With r²SCAN, we obtain for Sr3CaS3O (Amm2) an εs of 12.